Simulation summary

We ran rev-vdW-DF2 on Ti2WMoS8 (space group Pmm2) and found that its volume is 18.4 Å³/atom.
We ran DFT (PBEsol) on Pu₂Au₂In (space group P4/mbm, No. 127) (remark: not the ground state; doubtful) and found that its formation energy is -0.50 eV/atom.
When W₄Nb₃ReSn₄ (space group Amm2, No. 38) is calculated with PET-OMat-S (machine-learned potential), the lowest optical phonon at the zone centre (negative if imaginary) is 50.83 cm⁻¹.
We ran r²SCAN+rVV10 on Ni2AgCu5 (space group Pmm2) (-3% uniaxial strain along [100], other dimensions held) and found that its computed band gap is 0.00 eV.
We ran hybrid DFT (HSE06) on RbCuWO₄ (space group I4̄, No. 82) ((001) in-plane biaxial strain of -1.5%) and found that its volume is 19.4 Å³/atom.
We ran vdW-DF2 on Ag₃Rh₃Ir₆Al₄ (space group Cm, No. 8) (pressure: 8 GPa) and found that its density of states within about 0.4 eV of the Fermi level is 0.829 states/eV per atom.
We ran TASK on Mg3HgZnS5 (space group R3m) and found that its computed smallest direct gap is 2.387 eV.
When Ba2LaRhO6 (space group C2/m) is calculated with hybrid DFT (HSE06), the largest spin moment on one atom is 1.291 μB.